First-principles data

Task: estimate the ωB97X-D3(BJ) result for the product complex of the vapor-phase ligand redistribution BHCl2 + AlH3 → BH2Cl + AlH2Cl (multiplicity = 1).
Answer: d(Al–Cl) for the bond formed by the reaction 2.09 Å and bond order (Mayer) of the Al–Cl bond formed on going from reactants to products 1.21

Task: estimate the ωB97X-D3(BJ) result for the product complex of the gas-phase ligand exchange SnHCl + AlH3 → SnH2 + AlH2Cl (singlet).
Answer: d(Al–Cl) for the bond formed by the reaction 2.11 Å and bond order (Mayer) of the Al–Cl bond formed on going from reactants to products 1.15